Calculated properties

| Crystal | Space group | System | Functional | Remark | Result |
|---|---|---|---|---|---|
| 4H-SiC(0001) surface with each topmost Si atom capped by one H atom | - | surface Si atom (bonded to H and 3 C; level with the surface's top heavy atom; one of 12 alike) | PBEsol ΔSCF on r2SCAN+rVV10 geometries | - | core-level Si 2p3/2 binding energy (from the vacuum level, calibrated to one measured line) 105.47 eV; core-level Si 2p3/2 binding-energy shift (relative to the substrate's own line) -0.11 eV |
| HfZrO4 | Pc | interstitial O next to interstitial O, polar orthorhombic phase, Hf and Zr in alternate (001) planes, charge +2, on the O site with 2 Hf at 2.04 to 2.13 Å and 1 Zr at 2.17 Å and the O site with 2 Zr at 2.04 to 2.16 Å and 1 Hf at 2.13 Å, atom: Hf with 8 O at 2.01 to 2.69 Å, 2.1 Å from the defect | r2SCAN ΔSCF | such values missed their lab check, which had only other elements; the frozen core may make Hf's shifts 10 to 20% too large | core-level Hf 4f binding-energy shift (relative to the perfect crystal) 0.34 eV; initial-state part of the Hf 4f shift (relative to the perfect crystal) 0.34 eV; final-state (screening) part of the Hf 4f shift (relative to the perfect crystal) 0.00 eV |
| Cl at O's lattice site in an m-HfO2(010) stack between W(110) electrodes | - | 1.9 angstrom from the electrode's outer atomic plane at interface no. 1, bonding partners 1 Hf and 2 W, 9.4×10¹³ per square centimetre | LAK | one site in one model; includes another atom's leaving its site; only its sign was checked against measurements | shift of the electron barrier (positive if the effective work function rises) 0.05 eV |
| gallium zinc oxide (amorphous, 1 Ga per 5 Zn) | - | O atom (bonded to 1 Ga and 3 Zn; 2.57 Å from the defect) at an O vacancy (charge 0; the missing O was bonded to 1 Ga and 2 Zn; nearest metals Ga at 1.6 Å, Zn at 1.7 Å, Zn at 2.4 Å, Zn at 2.8 Å and Zn at 2.8 Å) | LAK on r2SCAN geometries | such values missed their lab check; a learned potential made the glass | quadrupole coupling C_Q of ¹⁷O 2.00 MHz |
| ordered In0.75Al0.25As | P-43m | Ga_In center, ordered phase of the alloy | r2SCAN+rVV10 | - | Bader charge of the Ga atom (defect charge 0) 0.78 e |
| a-InGaZnO4 (low density, 4.75 g/cc) | - | 10 O atoms (those within 4 Å of the defect) at an O vacancy (charge +2; the missing O was bonded to 2 In and 1 Ga; nearest metals Ga at 2.0 Å, In at 2.4 Å, Zn at 2.8 Å, Ga at 2.8 Å and In at 2.8 Å) | r²SCAN | not checked against measurements; a learned potential made the glass; includes a lasting rearrangement of the glass; without the cell's charged background, about 0.2 eV higher per unit of positive charge | mean initial-state O 1s binding-energy shift (relative to the same atoms without the defect) 0.36 eV |
| O vacancy capturing one H in amorphous In-Ga-O (In:Ga = 3:1) | - | total charge +1, r(H–Ga) = 1.81 Å, r(H–In) = 1.96 and 2.23 Å, r_min(H···O) = 2.44 Å | r²SCAN | a learned potential made the glass; this method's wavenumbers just missed their lab check | highest harmonic wavenumber of H 1251 cm-1; Bader charge of H -0.50 e |
| wurtzite GaN with Sc on 37.5% of the cation sites | - | stress-free, one quasi-random Ga30Sc18N48 cell, single domain | r2SCAN+rVV10 | not checked against measurements | piezoelectric constant e33 1.85 C/m²; piezoelectric constant e31 -0.57 C/m²; piezoelectric constant e15 -0.25 C/m²; piezoelectric constant e31,f of a clamped film -1.66 C/m² |
| aqueous cleavage of the Ga-O bond of Ga(OH)2(H2O)-OSn(OH)3 (a cluster model of an oxide of In, Ga, Zn or Sn, such as IGZO or ITO) by OH⁻ | - | explicit solvation by 3 extra waters, 1 molar etchant, hydrolytic mechanism | ωB97M-V/SMD//B3LYP-D4 | this method missed its lab check; the metal has fewer neighbors than in many solids, so may react far more easily than its film; the metal may hold too few waters; ωB97M-V's barriers on metals are below measured ones; forms with a further bridge, which can be much lower, were left out | Gibbs energy barrier at 25 °C (largest rise from the reactants or any minimum reached first) 22.2 kJ/mol; log10 of the Eyring rate per bond in s⁻¹ (25 °C, 1 mol/L of etchant) 8.9 |
| CH adsorbed on the Al/Ni termination of NiAl(110) | - | - | rev-vdW-DF2 | this method missed its lab check | formation energy (against CH4(g) and H2(g)) 1.44 eV |
| gaseous NiCl2(NCMe) | - | name: (acetonitrile)dichloronickel | ωB97M-V//ωB97X-D3(BJ) | - | Ni 3d share of the extra electron's orbital in the fragmented anion 88 %; Cl 3p share of the extra electron's orbital in the fragmented anion 11 %; root-mean-square radius of the extra electron's orbital in the fragmented anion 1.1 Å |
| clean (2×2)-reconstructed AlN(000-1) with aluminum adatoms | - | reaction NH3(g) → NH2* + H* (dissociative adsorption; NH2 goes to the Al adatom and H to the N rest atom) at an adatom and the nearest rest atom (bare Al and bare N), slab model with a 1.00 nm² lateral cell | ωB97M-V//r2SCAN+rVV10 | r2SCAN+rVV10 missed its lab check on barriers | activation barrier (from the adsorbed state) 0.49 eV; transition-state energy (relative to the separated reactants) -1.40 eV; reverse barrier 1.86 eV |
| silver cluster containing 5 atoms, supported on titanium(0001) | - | most stable configuration found, no reaction with the surface | RPBE | the same calculation in r2SCAN+rVV10 missed its lab check; the slab's magnetism may be an artefact | binding energy per atom against isolated adatoms (positive if bound) 0.05 eV; energy per atom relative to the bulk metal -0.44 eV; binding energy per atom against free atoms (positive if bound) 2.46 eV; energy to split into adsorbed clusters of 3 and 2 atoms -0.01 eV |
| wurtzite AlN with substitutional Mg (2.08% of cations) and substitutional O (2.08% of anions) | - | no applied stress, one SQS realization with cell contents Al47MgN47O | HSE | this method missed its lab check | theoretical band gap (counting any defect levels) 5.45 eV |
| interstitially incorporated Cu in amorphous Si4O5N2 | - | mean over the most stable site of each cell | PBEsol on r2SCAN geometries | not checked against measurements; a learned potential made the glass; a charge between them is left out, as it didn't stay on the guest | transition level above valence band (+1/-1) 2.28 eV |
| La3Os | Pnma | r2SCAN structure, axes c < a < b | PBEsol + Boltzmann transport with a constant mean free path | the same calculation in r2SCAN missed its lab check | ordinary weak-field Hall coefficient at 295 K (negative if electron-like) (field along a) -7.17 ×10⁻¹⁰ m³/C; ordinary weak-field Hall coefficient at 295 K (negative if electron-like) (field along b) -5.28 ×10⁻¹⁰ m³/C; ordinary weak-field Hall coefficient at 295 K (negative if electron-like) (field along c) -5.70 ×10⁻¹⁰ m³/C; ordinary weak-field Hall coefficient at 295 K (negative if electron-like) (averaged over directions) -6.05 ×10⁻¹⁰ m³/C |
| interstitial O in amorphous In-Ga-Zn-O with an In:Ga:Zn atomic ratio of 1:2:1 | - | site hosting a peroxo group at defect charge 0, one O having Ga neighbors at 1.91 and 2.11 Å, its partner Ga at 1.95 Å and Zn at 2.03 Å | r²SCAN | a learned potential made the glass; not checked against measurements, and a related check on crystals missed; the RPA puts such levels lower in energy; one site in one model; includes a lasting rearrangement of the glass | transition level below conduction band (0/-2) 0.80 eV |
| MeCp adlayer on the Rh(111) surface | - | slab area 1.57 × 10⁻¹⁴ cm² per cell | r2SCAN+rVV10//rev-vdW-DF2 | not checked against measurements; the slab's lower magnetic state isn't used | mean formation energy per adsorbate (0.6 per nm², against CH4(g) and H2(g)) 4.46 eV; mean formation energy per adsorbate (1.3 per nm², against CH4(g) and H2(g)) 4.53 eV; mean formation energy per adsorbate (1.9 per nm², against CH4(g) and H2(g)) 4.60 eV; mean formation energy per adsorbate (2.5 per nm², against CH4(g) and H2(g)) 4.67 eV; mean formation energy per adsorbate (3.2 per nm², against CH4(g) and H2(g)) 5.35 eV |
| H loss from CH3CHCH2* to give CH3CCH2* and H* on the N-terminated (10-11) facet of epsilon-TaN | - | - | rev-vdW-DF2 | not checked against measurements | reaction energy (each species adsorbed separately) -0.56 eV |
| electron-impact fragmentation of TaH2Cl gas into the cation TaHCl⁺ and the atomic anion H⁻ | - | - | B2GP-PLYP-D3(BJ)//ωB97X-D3(BJ) | not checked against measurements | thermochemical threshold energy at 0 K 10.08 eV |
| W | Im-3m | Li migration by the vacancy mechanism, on W's site, paired with a vacancy of W | RPBE on r2SCAN geometries | the same calculation in r2SCAN missed its lab check on differences between solutes | activation energy of diffusion with equilibrium vacancies 4.90 eV; activation energy of diffusion at a fixed vacancy concentration 1.66 eV |
| amorphous In-Ga-Zn-O (In:Ga:Zn = 3:2:1) | - | In atom (neighbours O at 2.08, 2.09, 2.14, 2.15 and 2.46 Å; H at 2.02 Å; nearest metal In at 3.16 Å; 2.02 Å from the defect) at an O vacancy holding one H (charge 0; as H on metal; the missing O was bonded to 3 In; nearest metals In at 2.0 Å, In at 2.3 Å, In at 2.5 Å, In at 3.0 Å and In at 3.5 Å) | LAK on r2SCAN geometries | not checked against measurements; a learned potential made the glass; it may ionize in a larger cell; the isotropic part lacks core polarization; this form is never the stable one in HSE06 | isotropic ¹¹⁵In hyperfine coupling 216 MHz; principal ¹¹⁵In hyperfine value (smallest in size) 197 MHz; principal ¹¹⁵In hyperfine value (middle in size) 198 MHz; principal ¹¹⁵In hyperfine value (largest in size) 253 MHz |
| the gas-phase dissociative ionization e⁻ + SH(NEt2) → S(NEt2) + H⁺ + 2 e⁻ | - | - | r2SCAN-D4//ωB97X-D3(BJ) | not checked against measurements | thermochemical threshold energy at 0 K 16.35 eV |
| HfCp(NMe2)3 adsorbed on amorphous SiO2 with 4.1 F per nm² | - | coverage 0.69 × 10¹⁴ cm⁻², molecular state | ωB97M-V//r2SCAN+rVV10 | not checked against measurements; one small patch, and a learned potential made the glass; the surface is metastable, as it has a lower form | adsorption energy (negative if bound) -1.30 eV |
| dimerized Si(100) (2×1) with a monolayer of Cl, one on each dimer atom | - | surface Si atom (bonded to Cl and 2 Si, and to C of the adsorbate; 1.7 Å below the adsorbate-free surface's top heavy atom) beside reacted acetone (inserted into a surface Si-Si bond), coverage 0.85 × 10¹⁴ cm⁻² | r2SCAN on r2SCAN+rVV10 geometries | other products may be lower | Bader charge of Si (ground state) 1.31 e; Bader charge of Si (with the core hole, counting its charge) 0.19 e |
| interstitial O in amorphous In-Ga-Zn-O with an In:Ga:Zn atomic ratio of 2:3:1 | - | peroxide-type site, coordination in charge state 0: O_a (In 2.13 Å, In 2.19 Å), O_b (Ga 2.00 Å, Zn 2.01 Å) | r²SCAN | a learned potential made the glass; not checked against measurements, and a related check on crystals missed; a single hole may be bound too weakly; one site in one model | effective correlation energy U -0.96 eV |
| the gas-phase dissociative ionization e⁻ + Te(SiH3)Cl → Te(SiH3) + Cl⁺ + 2 e⁻ | - | - | B2GP-PLYP-D3(BJ)//ωB97X-D3(BJ) | not checked against measurements | thermochemical threshold energy at 0 K 15.34 eV |
| clean GaAs(001)-c(4×4)β surface | - | reaction HCl(g) → Cl* + H* (dissociative adsorption) at the two atoms of one dimer (bare As and bare As), dimer at the centre of its block, simulation cell of 1.28 nm² | r2SCAN+rVV10 | - | length of the new Cl-As bond in the product 2.56 Å; length of the new H-As bond in the product 1.51 Å |
| subsurface interstitial O under the ferromagnetic Co(0001) surface | - | O: 2.1 at./nm², strongest-binding site 2.15–4.3 Å deep | rev-vdW-DF2 | this method missed its lab check on pure metals | absorption energy (O taken from gaseous H2O minus H2, negative if exothermic) 2.21 eV; energy relative to O on the surface 2.59 eV |
| Mg/Zr co-substituted wurtzite AlN with cation-site fractions of 8.33% Mg and 8.33% Zr | - | no applied stress, one SQS realization with cell contents Al40Mg4Zr4N48 | r2SCAN+rVV10 | - | longitudinal sound speed along c at open circuit 9.86 km/s |
| amorphous In-Ga-Zn oxide (In:Ga:Zn = 2:1:3) | - | Zn atom (with a share of the trapped electrons; neighbours O at 1.93, 2.03 and 2.17 Å; nearest metal Zn at 2.41 Å; 2.7 Å from the defect) at interstitial H (charge -1; as a hydroxyl; nearest metals Zn at 2.3 Å, Zn at 2.4 Å, Zn at 2.5 Å, In at 2.5 Å and Zn at 2.7 Å) | HSE06 ΔSCF on r2SCAN geometries | not checked against measurements; a learned potential made the glass; it may ionize in a larger cell; metals trap two of the electrons, and in HSE06 such forms are almost never as stable as charge +1; includes a lasting rearrangement of the glass; without the cell's charged background, about 0.2 eV higher per unit of positive charge | core-level Zn 2p binding-energy shift (relative to its element's mean in the defect-free film) -0.26 eV |
| gaseous ZnEt2(SMe2)⁺ | - | doublet, cation of: (dimethyl sulfide)diethylzinc | ωB97X-D3(BJ) | - | Hirshfeld charge on the Zn atom 0.48 e; least positive Hirshfeld charge on one ethyl ligand -0.09 e; most positive Hirshfeld charge on one ethyl ligand 0.19 e; Hirshfeld charge on the dimethyl sulfide ligand 0.43 e; Hirshfeld spin population on the Zn atom 0.12; lowest Hirshfeld spin population on one ethyl ligand 0.12 |